Calculated properties

- aqueous cleavage of the Si-O bond of Si(OH)2-O in the ring Si(OH)2O(SiH2O) (a cluster model of strained SiO2) by acid hydrolysis with H3O⁺, 3 extra explicit H2O, [etchant] = 1 M, associative pathway: ωB97M-V/SMD//B3LYP-D4 (remark: this method missed its lab check; probably too high, as the hydronium must stay beside the bond) ΔGPC relative to isolated reactants (T = 25 °C) -59.3 kJ mol⁻¹
- aqueous cleavage of the Ga-O bond of Ga(OH)2(H2O)-OIn(OH)2(H2O) (a cluster model of an oxide of In, Ga, Zn or Sn, such as IGZO or ITO) by oxalic acid, microsolvated by 3 extra waters, 1 mol/L etchant, metal binds the entering ligand first: ωB97M-V/SMD//B3LYP-D4 (remark: this method missed its lab check; includes the metal's uptake of water; the metal may hold too few waters; forms with a further bridge, which can be much lower, were left out) ΔGPC relative to isolated reactants (T = 25 °C) -28.3 kJ mol⁻¹
- the aqueous cleavage of the Si-Ge bond of Si(GeH3)(OH)2-GeH3 (a cluster model of SiGe) by HO2⁻ (keeping its O-O bond), 3 further explicit waters, etchant at 1 mol/L, associative path: r2SCAN-D4/SMD//B3LYP-D4 (remark: this method missed its lab check) ΔGPC relative to isolated reactants (T = 25 °C) -91.9 kJ mol⁻¹
- HF-induced splitting of Si(OSiH3)F2-OSiH3 (SiO2 model cluster) at its Si–O bond with H3O⁺ as co-reactant under aqueous conditions, 3 extra explicit H2O, [preassociated etchant] = 1 M, associative mechanism: PBE0-D3(BJ)/SMD//B3LYP-D4 (remark: this method missed its lab check) ΔGPC relative to isolated reactants (T = 25 °C) 39.9 kJ mol⁻¹
- aqueous-phase Si–N bond breaking by H3PO4 in silicon nitride modeled by the SiF3-N(SiH3)2 cluster, 3 extra explicit H2O, [etchant] = 1 M, associative pathway: ωB97M-V/SMD//B3LYP-D4 (remark: this method missed its lab check) ΔGPC relative to isolated reactants (T = 25 °C) -11.8 kJ mol⁻¹
- Al–O bond cleavage in the Al silicate cluster model [Al(OH)3-OSi(OH)3]⁻ by HF2⁻ in aqueous solution, microsolvated by 3 extra waters, 1 mol/L etchant, metal binds the entering ligand first: r2SCAN-D4/SMD//B3LYP-D4 (remark: this method missed its lab check; continuum solvation is poor at so high a charge; includes the metal's uptake of water; the metal may hold too few waters; forms with a further bridge, which can be much lower, were left out) ΔGPC relative to isolated reactants (T = 25 °C) -15.3 kJ mol⁻¹
- aqueous-phase scission of the indium–arsenic bond in In(OH)2(H2O)-AsH2 (a molecular model for InAs) by H2SO4, microsolvated by 3 additional H2O, c(preassociated etchant) = 1 mol/L, entering ligand first adds to the metal center: ωB97M-V/C-PCM//B3LYP-D4 (remark: this method missed its lab check; includes the metal's uptake of water; the metal may hold too few waters) ΔGPC relative to isolated reactants (T = 25 °C) -39.4 kJ mol⁻¹
- wet-etch step in which aqueous HF2⁻ breaks the In-O bond of the In2O3 cluster model In(OH)2(H2O)-OIn(OH)2(H2O), microsolvated by 3 extra waters, 1 mol/L etchant, metal binds the entering ligand first: LC-ωPBE-D3(BJ)/SMD//B3LYP-D4 (remark: this method missed its lab check; includes the metal's uptake of water; the metal may hold too few waters; forms with a further bridge, which can be much lower, were left out) ΔGPC relative to isolated reactants (T = 25 °C) -47.2 kJ mol⁻¹
- aqueous-phase scission of the silicon–oxygen bond in SiF3-OSi(OH)3 (a molecular model for SiO2) by H2SO4, 3 extra explicit H2O, [preassociated etchant] = 1 M, associative mechanism: ωB97M-V/C-PCM//B3LYP-D4 (remark: this method missed its lab check) ΔGPC relative to isolated reactants (T = 25 °C) 33.5 kJ mol⁻¹
- aqueous cleavage of the Si-N bond of Si(OH)3-NH2 (a cluster model of silicon nitride) by water (helped by NH4⁺), 3 extra explicit H2O, [etchant] = 1 M, associative pathway: r2SCAN-D4/SMD//B3LYP-D4 (remark: this method missed its lab check) ΔGPC relative to isolated reactants (T = 25 °C) -44.9 kJ mol⁻¹
- wet-etch step in which aqueous HF2⁻ breaks the Si-Ge bond of the SiGe cluster model SiH2(OH)-GeH3, 3 extra explicit H2O, [etchant] = 1 M, associative pathway: DLPNO-CCSD(T)/CBS//B3LYP-D4 plus ωB97M-V/SMD solvation (remark: this method missed its lab check) ΔGPC relative to isolated reactants (T = 25 °C) -92.8 kJ mol⁻¹
- aqueous cleavage of the Si-Si bond of Si(OSiH3)3-SiH3 (a cluster model of silicon under its native oxide) by HF, 3 extra explicit H2O, [etchant] = 1 M, associative pathway: r2SCAN-D4/SMD//B3LYP-D4 (remark: this method missed its lab check) ΔGPC relative to isolated reactants (T = 25 °C) -83.9 kJ mol⁻¹
- aqueous oxidation of the Si-Si bond of Si(GeH3)(SiH3)(OH)-SiH3 (a cluster model of SiGe) by peracetic acid, extra explicit H2O: 3, etchant: 1 mol/L, reaction type: multistep oxidation: r2SCAN-D4/SMD//B3LYP-D4 (remark: this method missed its lab check) ΔGPC relative to isolated reactants (T = 25 °C) -489.2 kJ mol⁻¹
- aqueous AlF2(H2O)-OAl(OH)2(H2O) + H2O2 reaction (Al–O cleaved, etchant O–O bond preserved, Al2O3 cluster model), microsolvated by 3 extra waters, 1 mol/L etchant, metal binds the entering ligand first: ωB97M-V/SMD//B3LYP-D4 (remark: this method missed its lab check; includes the metal's uptake of water; the metal may hold too few waters; forms with a further bridge, which can be much lower, were left out) ΔGPC relative to isolated reactants (T = 25 °C) 10.9 kJ mol⁻¹
- the aqueous cleavage of the Sn-O bond of Sn(OH)3-OSn(OH)3 (a cluster model of SnO2) by two HF, 3 further explicit waters, etchant at 1 mol/L, its parts already together, a path on which the metal first binds the new group: ωB97M-V/C-PCM//B3LYP-D4 (remark: this method missed its lab check; includes the metal's uptake of water; the metal may hold too few waters; forms with a further bridge, which can be much lower, were left out) ΔGPC relative to isolated reactants (T = 25 °C) -124.4 kJ mol⁻¹
- Si–Si bond oxidation by H2O2 in the presence of HCl in water (Si(OH)3-SiH3 cluster model of Si), 3 more explicit waters, c(etchant) = 1 mol/L, etchant preassembled, oxidation in multiple steps: ωB97M-V/SMD//B3LYP-D4 (remark: this method missed its lab check) ΔGPC relative to isolated reactants (T = 25 °C) -542.1 kJ mol⁻¹
- breaking of the Si-N bond by HF2⁻(aq) in SiN_x modeled as the cluster SiF3-NHSiH3, 3 extra explicit H2O, [etchant] = 1 M, associative pathway: ωB97M-V/C-PCM//B3LYP-D4 (remark: this method missed its lab check) ΔGPC relative to isolated reactants (T = 25 °C) -78.6 kJ mol⁻¹
- the aqueous cleavage of the B-O bond of B(OH)2-OSi(OH)3 (a cluster model of borosilicate glass) by HF with H3PO4, 3 further explicit waters, etchant at 1 mol/L, its parts already together, associative path: ωB97M-V/C-PCM//B3LYP-D4 (remark: this method missed its lab check) ΔGPC relative to isolated reactants (T = 25 °C) 28.7 kJ mol⁻¹
- the aqueous cleavage of the Si-N bond of Si(OH)3-NHSiH3 (a cluster model of silicon nitride) by water (helped by NH4⁺), 3 further explicit waters, etchant at 1 mol/L, associative path: LC-ωPBE-D3(BJ)/SMD//B3LYP-D4 (remark: this method missed its lab check) ΔGPC relative to isolated reactants (T = 25 °C) -3.8 kJ mol⁻¹
- aqueous GeCl3-OGeH3 + H2O2 reaction (Ge–O cleaved, etchant O–O bond preserved, GeO2 cluster model), 3 extra explicit H2O, [etchant] = 1 M, associative pathway: PBE0-D3(BJ)/SMD//B3LYP-D4 (remark: this method missed its lab check) ΔGPC relative to isolated reactants (T = 25 °C) 37.4 kJ mol⁻¹
- the aqueous cleavage of the Ge-Sn bond of GeH2(OH)-SnH3 (a cluster model of GeSn) by HF, 3 further explicit waters, etchant at 1 mol/L, associative path: LC-ωPBE-D3(BJ)/SMD//B3LYP-D4 (remark: this method missed its lab check) ΔGPC relative to isolated reactants (T = 25 °C) 12.9 kJ mol⁻¹
- Si–N bond-breaking reaction of water, assisted by H3PO4, with the SiF-NH corner unit of a silicon nitride model cage (Si4(NH)6, remaining corners bearing H) in aqueous medium, 3 extra explicit H2O, [etchant] = 1 M, associative pathway: PBE0-D3(BJ)/SMD//B3LYP-D4 (remark: this method missed its lab check) ΔGPC relative to isolated reactants (T = 25 °C) -126.1 kJ mol⁻¹
- the aqueous cleavage of the Si-C bond of SiF3-CH3 (a cluster model of a low-k organosilicate) by acid hydrolysis with H3O⁺, 1 further explicit water, etchant at 1 mol/L, associative path: LC-ωPBE-D3(BJ)/SMD//B3LYP-D4 (remark: this method missed its lab check; a structure keeps a stray imaginary mode; with so few waters the separated reactants lie too high, so the etchant seems too reactive) ΔGPC relative to isolated reactants (T = 25 °C) -1.5 kJ mol⁻¹
- splitting of the Ge-Ge bond by aqueous F⁻ in the GeH2(OH)-GeH3 cluster representing germanium, 3 extra explicit H2O, [etchant] = 1 M, associative pathway: ωB97M-V/C-PCM//B3LYP-D4 (remark: this method missed its lab check) ΔGPC relative to isolated reactants (T = 25 °C) 26.5 kJ mol⁻¹
- the aqueous cleavage of the Si-O bond of Si(CH2SiH3)(OH)2-OSiH3 (a cluster model of a low-k film or a silane's monolayer) by H3PO4, 3 further explicit waters, etchant at 1 mol/L, associative path: PBE0-D3(BJ)/SMD//B3LYP-D4 (remark: this method missed its lab check) ΔGPC relative to isolated reactants (T = 25 °C) 12.7 kJ mol⁻¹
- aqueous cleavage of the P-O bond of PO(OH)2-OSi(OH)3 (a cluster model of phosphosilicate glass) by HF with H3O⁺, 3 extra explicit H2O, [preassociated etchant] = 1 M, associative mechanism: LC-ωPBE-D3(BJ)/SMD//B3LYP-D4 (remark: this method missed its lab check) ΔGPC relative to isolated reactants (T = 25 °C) 6.8 kJ mol⁻¹
- the aqueous cleavage of the Si-O bond of SiF3-OB(OH)2 (a cluster model of borosilicate glass) by OH⁻, 3 further explicit waters, etchant at 1 mol/L, associative path: DLPNO-CCSD(T)/CBS//B3LYP-D4 plus ωB97M-V/SMD solvation (remark: this method missed its lab check) ΔGPC relative to isolated reactants (T = 25 °C) -81.8 kJ mol⁻¹
- Sn-O bond-breaking reaction in aqueous etching of Sn silicate by the F⁻ ion (cluster model Sn(OH)3-OSi(OH)3), microsolvated by 3 extra waters, 1 mol/L etchant, metal binds the entering ligand first: r2SCAN-D4/SMD//B3LYP-D4 (remark: this method missed its lab check; includes the metal's uptake of water; the metal may hold too few waters; forms with a further bridge, which can be much lower, were left out) ΔGPC relative to isolated reactants (T = 25 °C) -58.9 kJ mol⁻¹
- rupture of the Si–H bond in Si(OH)2F-H on reaction with F⁻ in aqueous medium, 3 extra explicit H2O, [etchant] = 1 M, associative pathway: LC-ωPBE-D3(BJ)/SMD//B3LYP-D4 (remark: this method missed its lab check) ΔGPC relative to isolated reactants (T = 25 °C) -78.5 kJ mol⁻¹
- W–O bond cleavage in WO2(OH)-OWO2OH (a cluster model of WO3) by Cl⁻ in aqueous solution, microsolvated by 3 extra waters, 1 mol/L etchant, metal binds the entering ligand first: LC-ωPBE-D3(BJ)/SMD//B3LYP-D4 (remark: this method missed its lab check; includes the metal's uptake of water; the metal may hold too few waters; forms with a further bridge, which can be much lower, were left out) ΔGPC relative to isolated reactants (T = 25 °C) 0.7 kJ mol⁻¹
- water-induced splitting of the Si–N linkage of Si(NH2)2F-NHSiH3 (a molecular model of silicon nitride) in aqueous media, no further explicit waters, etchant at 1 mol/L, associative path: ωB97M-V/SMD//B3LYP-D4 (remark: this method missed its lab check) ΔGPC relative to isolated reactants (T = 25 °C) -21.7 kJ mol⁻¹
- aqueous cleavage of the In-O bond of In(OH)2(H2O)-OZn(OH)(H2O)2 (a cluster model of an oxide of In, Ga, Zn or Sn, such as IGZO or ITO) by HF, microsolvated by 3 extra waters, 1 mol/L etchant, metal binds the entering ligand first: ωB97M-V/C-PCM//B3LYP-D4 (remark: this method missed its lab check; includes the metal's uptake of water; the metal may hold too few waters; forms with a further bridge, which can be much lower, were left out) ΔGPC relative to isolated reactants (T = 25 °C) -8.9 kJ mol⁻¹